| Compound | Method | Remark | Valence band offset E_v(SiGe) − E_v(GaAs) [eV] | Conduction band offset E_c(SiGe) − E_c(GaAs) [eV] |
|---|---|---|---|---|
| SiGe(110)/GaAs(110) junction | HSE06 | not checked against measurements | 0.26 | -0.05 |